crystal	system	method	remark	result
vacancy of Mo beside O on Se's site in free-standing monolayer 2H-MoSe2	-	HSE06	may be a broken-symmetry spin state; such sites, shapes and spins missed their lab check	total spin magnetisation (q = -1) 1 Bohr magnetons; total spin magnetisation (q = -2) 2 Bohr magnetons
near-interface O interstitial in the o-Hf0.5Zr0.5O2(100)/a-SiO2 stack	0.4 Å into the orthorhombic Hf0.5Zr0.5O2 from interface 2, bonded to 1 Hf + 1 Si + 1 Zr at charge +2, bonded to 1 Hf + 1 Si + 1 Zr at charge -2	HSE06	one site in one model; the defect moves or rebonds away from this site	total spin moment in charge state -2 0.00 Bohr magnetons; shortest interatomic distance from the O atom to a bonded neighbour, Si, charge state -2 1.632 Å; intrinsic atomic orbital (IAO) partial charge of O in charge state -2 -0.84 e